compound; symmetry; functional; elastic constant (C44) [GPa]; elastic constant (C55) [GPa]; elastic constant (C66) [GPa]; elastic constant (C15) [GPa]; elastic constant (C25) [GPa]; elastic constant (C35) [GPa]
WTe₃; P2₁/c, no. 14; r²SCAN+rVV10; 32.4; 25.1; 14.3; -10.2; -13.3; -24.4